Crystal & System & Functional & Remark & Result \\
\hline
the reaction CH3CH2OH* → CH2CH2OH* + H* on Ir(111) precovered with 3.1 acac per nm² & 1.61 nm² cell, acac: acetylacetonate & harmonic transition-state theory on RPBE//rev-vdW-DF2 & the layer has a lower arrangement that the search missed; the layer rearranges into a higher form than its reference, and a lower one may exist; the search may have missed a lower arrangement of the layer & log10 of the reaction probability per collision from the gas (300 °C, if the layer doesn't block it) -26.5 \\
CH$_3$CH$_2$I* → CH$_3$CHI* + H* on Rh(111) with 2.5 Me-amd per nm² & 1.57 nm² cell, Me-amd: N,N'-dimethylacetamidinate & harmonic transition-state theory on RPBE//rev-vdW-DF2 & the barrier may be too high, as the path starts above the reactants' lowest state; any barrier to entering the layer is left out & log10 of the reaction probability per collision from the gas (300 °C, if the layer doesn't block it) -24.2 \\
N$_2$H$_4$(ads) → 2 NH$_2$(ads) on Mo(321) with 7.2 preadsorbed Cl atoms per nm² & supercell area of 1.11 nm² & harmonic transition-state theory on optB88-vdW//rev-vdW-DF2 & the same calculation in rev-vdW-DF2 missed its lab check on clean surfaces' barriers; any barrier to entering the layer is left out & log10 of the reaction probability per collision from the gas (300 °C, if the layer doesn't block it) 0.0 \\
reaction Ru(dmpd)2* → Ru(dmpd)* + dmpd* on Ru(0001) precovered with 3.8 NH per nm² & 1.59 nm² cell, dmpd: 2,4-dimethylpentadienyl & harmonic transition-state theory on optB88-vdW//rev-vdW-DF2 & the same calculation in rev-vdW-DF2 missed its lab check on clean surfaces' barriers; the path may rise further; any barrier to entering the layer is left out; only an estimate, as no saddle converged; may be too fast, as any rise to the separated fragments isn't counted & log10 of the reaction probability per collision from the gas (300 °C, if the layer doesn't block it) -2.0 \\
TaBr$_5$* → TaBr$_4$* + Br* on H-precovered, Al-terminated Al$_3$Ta(110) (17.2 H/nm²) & supercell area of 1.4 nm² & harmonic transition-state theory on r2SCAN+rVV10//rev-vdW-DF2 & the same calculation in rev-vdW-DF2 missed its lab check on clean surfaces' barriers; the saddle has no imaginary mode on a rigid slab; the surface itself rearranges; the layer rearranges into a higher form than its reference, and a lower one may exist; the search may have missed a lower arrangement of the layer; may include a further rebuilding of the surface; any barrier to entering the layer is left out; the saddle is mainly another motion than the bond's breaking; may be too fast, as any rise to the separated fragments isn't counted & log10 of the reaction probability per collision from the gas (300 °C, if the layer doesn't block it) 0.0 \\
the reaction Rh(CH2CHCH2)(CO)2* → Rh(CH2CHCH)(CO)2* + H* on Al/Rh-terminated RhAl(110) precovered with 2.0 CH3CH(CH2)CH3 per nm² & 1.01 nm² cell & harmonic transition-state theory on rev-vdW-DF2 & this method missed its lab check on clean surfaces' barriers; the barrier may be too high, as the path starts above the reactants' lowest state; may be too fast, as any rise to the separated fragments isn't counted & log10 of the reaction probability per collision from the gas (300 °C, if the layer doesn't block it) 0.0 \\
Si$_2$Cl$_6$* → SiCl$_2$SiCl$_3$* + Cl* on the Ni-terminated (100) surface of δ-Ni$_2$Si (b < a < c setting) with 3.8 CO/nm² preadsorbed & supercell area of 1.05 nm² & harmonic transition-state theory on optB88-vdW//rev-vdW-DF2 & the same calculation in rev-vdW-DF2 missed its lab check on clean surfaces' barriers; the layer rearranges into a higher form than its reference, and a lower one may exist; any barrier to entering the layer is left out; DFT didn't follow the whole path; may be too fast, as any rise to the separated fragments isn't counted & log10 of the reaction probability per collision from the gas (300 °C, if the layer doesn't block it) -2.0 \\
NbBr$_5$* dissociation to NbBr$_4$* + Br* over Si-precovered, Si-terminated NbSi$_2$(10-12) (13.7 adatoms/nm²) & supercell area of 1.53 nm² & harmonic transition-state theory on optB88-vdW//rev-vdW-DF2 & the same calculation in rev-vdW-DF2 missed its lab check on clean surfaces' barriers; the layer has a lower arrangement that the search missed; the barrier may be too high, as the path starts above the reactants' lowest state; the surface itself rearranges; may be too fast, as any rise to the separated fragments isn't counted & log10 of the reaction probability per collision from the gas (300 °C) 0.0 \\
the reaction SiH3CH3* → SiH2CH3* + H* on Si-terminated tetragonal MoSi2(112) precovered with 5.6 I per nm² & 1.24 nm² cell & harmonic transition-state theory on r2SCAN+rVV10//rev-vdW-DF2 & the same calculation in rev-vdW-DF2 missed its lab check on clean surfaces' barriers; the barrier may be far too high, as the path may not begin at the reactant's lowest pose; the surface itself rearranges; the layer rearranges into a higher form than its reference, and a lower one may exist; the search may have missed a lower arrangement of the layer & log10 of the reaction probability per collision from the gas (300 °C, if the layer doesn't block it) -9.0 \\
SiH$_3$N(CH$_3$)$_2$* → N(CH$_3$)$_2$* + SiH$_3$* on Br-precovered, Si-terminated TaSi$_2$(10-12) (7.9 Br/nm²) & supercell area of 1.53 nm² & harmonic transition-state theory on RPBE//rev-vdW-DF2 & the layer has a lower arrangement that the search missed; the saddle has no imaginary mode on a rigid slab; the surface itself rearranges; the layer rearranges into a higher form than its reference, and a lower one may exist; may include a further rebuilding of the surface; a lower path, on which other bonds change too, may exist; may be too fast, as any rise to the separated fragments isn't counted & log10 of the reaction probability per collision from the gas (300 °C, if the layer doesn't block it) -52.7 \\
reaction Ni(CH2CHCH2)(Cp)* → Ni(CH2CHCH)(Cp)* + H* on Si-terminated NiSi2(111) precovered with 5.2 I per nm² & supercell area of 1.15 nm² & harmonic transition-state theory on optB88-vdW//rev-vdW-DF2 & the same calculation in rev-vdW-DF2 missed its lab check on clean surfaces' barriers; the barrier may be too high, as the path starts above the reactants' lowest state; the barrier may be too low, as DFT didn't follow the whole path; any barrier to entering the layer is left out; may be too fast, as any rise to the separated fragments isn't counted & log10 of the reaction probability per collision from the gas (300 °C, if the layer doesn't block it) -3.0 \\
the reaction AlH(CH3)2* → Al(CH3)2* + H* on Al/Ni-terminated NiAl(110) precovered with 3.7 (Cp) per nm² & 1.64 nm² cell & harmonic transition-state theory on rev-vdW-DF2 & this method missed its lab check on clean surfaces' barriers; the layer rearranges into a higher form than its reference, and a lower one may exist; any barrier to entering the layer is left out & log10 of the reaction probability per collision from the gas (300 °C, if the layer doesn't block it) 0.0 \\
reaction SiHCl3* → SiCl3* + H* on Si-terminated IrSi(011) (axes b < a < c) precovered with 2.5 CH2CHCH2 per nm² & supercell area of 1.57 nm² & harmonic transition-state theory on RPBE//rev-vdW-DF2 & the saddle has no imaginary mode on a rigid slab; may be too fast, as any rise to the separated fragments isn't counted & log10 of the reaction probability per collision from the gas (300 °C, if the layer doesn't block it) -17.9 \\
reaction Si3H8* → SiH3SiH2* + SiH3* on Si-terminated MnP-type RhSi(011) (axes b < a < c) precovered with 10.1 F per nm² & supercell area of 1.58 nm² & harmonic transition-state theory on r2SCAN+rVV10//rev-vdW-DF2 & the same calculation in rev-vdW-DF2 missed its lab check on clean surfaces' barriers; the layer has a lower arrangement that the search missed; the surface itself rearranges; counts from the reactant's rearranged layer; the top may be too high, as its layer is in a higher form than the reactant's; may include a further rebuilding of the surface; only an estimate, as no saddle converged & log10 of the reaction probability per collision from the gas (300 °C, if the layer doesn't block it) -8.0 \\
SiHCl$_3$* → SiCl$_3$* + H* on C-precovered, Si-terminated Mo$_3$Si(110) (8.9 C/nm²) & supercell area of 1.35 nm² & harmonic transition-state theory on optB88-vdW//rev-vdW-DF2 & the same calculation in rev-vdW-DF2 missed its lab check on clean surfaces' barriers; the surface itself rearranges; may include a further rebuilding of the surface; any barrier to entering the layer is left out & log10 of the reaction probability per collision from the gas (300 °C, if the layer doesn't block it) -3.9 \\
Al(C$_2$H$_5$)$_3$* → Al(C$_2$H$_5$)$_2$* + C$_2$H$_5$* step on a mixed Al/Sc-terminated Al$_3$Sc(111) slab carrying 5.2 co-adsorbed C$_2$H$_5$ per nm² beforehand & supercell area of 1.16 nm² & harmonic transition-state theory on RPBE//rev-vdW-DF2 & the layer rearranges into a higher form than its reference, and a lower one may exist; may be too fast, as any rise to the separated fragments isn't counted & log10 of the reaction probability per collision from the gas (300 °C, if the layer doesn't block it) -43.3 \\
the reaction Co(acac)2* → Co(CH3C(O)CHC(CH2)O)(acac)* + H* on Co/Si-terminated CoSi(100) precovered with 5.1 CH3 per nm² & 1.56 nm² cell, acac: acetylacetonate & harmonic transition-state theory on rev-vdW-DF2 & this method missed its lab check on clean surfaces' barriers; any barrier to entering the layer is left out; may be too fast, as any rise to the separated fragments isn't counted & log10 of the reaction probability per collision from the gas (300 °C, if the layer doesn't block it) -9.5 \\
reaction Ni(dmap)2* → Ni(CH3N(CH3)CH2C(CH3)O)(dmap)* + H* on Ni/Si-terminated NiSi(111) precovered with 2.6 N(CH3)2 per nm² & 1.54 nm² cell, dmap: 1-dimethylamino-2-propoxide & harmonic transition-state theory on optB88-vdW//rev-vdW-DF2 & the same calculation in rev-vdW-DF2 missed its lab check on clean surfaces' barriers; the layer rearranges into a higher form than its reference, and a lower one may exist; a lower path, on which other bonds change too, may exist; any barrier to entering the layer is left out; may be too fast, as any rise to the separated fragments isn't counted & log10 of the reaction probability per collision from the gas (300 °C, if the layer doesn't block it) 0.0 \\
the reaction Al(CH3)2Cl* → Al(CH3)2* + Cl* on Al-terminated RuAl(100) precovered with 3.1 (Cp) per nm² & 1.61 nm² cell & harmonic transition-state theory on optB88-vdW//rev-vdW-DF2 & the same calculation in rev-vdW-DF2 missed its lab check on clean surfaces' barriers; the barrier may be far too high, as the top wasn't joined to the reactant; any barrier to entering the layer is left out; no saddle, as the path falls straight to the products; may be too fast, as any rise to the separated fragments isn't counted & log10 of the reaction probability per collision from the gas (300 °C, if the layer doesn't block it) -5.8 \\
the reaction SiH3Cl* → SiH3* + Cl* on Si-terminated tetragonal WSi2(112) precovered with 8.0 Cl per nm² & 1.24 nm² cell & harmonic transition-state theory on optB88-vdW//rev-vdW-DF2 & the same calculation in rev-vdW-DF2 missed its lab check on clean surfaces' barriers; the layer has a lower arrangement that the search missed; the surface itself rearranges; may include a further rebuilding of the surface & log10 of the reaction probability per collision from the gas (300 °C, if the layer doesn't block it) -20.9 \\
SiH$_2$I–I bond-breaking step SiH$_2$I$_2$* → SiH$_2$I* + I* on Si-terminated CoSi$_2$(111) with 3.6 CO nm⁻² preadsorbed & supercell area of 1.12 nm² & harmonic transition-state theory on optB88-vdW//rev-vdW-DF2 & the same calculation in rev-vdW-DF2 missed its lab check on clean surfaces' barriers; any barrier to entering the layer is left out & log10 of the reaction probability per collision from the gas (300 °C, if the layer doesn't block it) -2.6 \\
Si$_2$H$_6$* dissociating into SiH$_3$SiH$_2$* and H* on Ru/Si-terminated RuSi (CsCl type) (110) precovered with 6.2 CO per square nanometre & supercell area of 0.97 nm² & harmonic transition-state theory on RPBE//rev-vdW-DF2 & the saddle has no imaginary mode on a rigid slab; any barrier to entering the layer is left out & log10 of the reaction probability per collision from the gas (300 °C, if the layer doesn't block it) -13.5 \\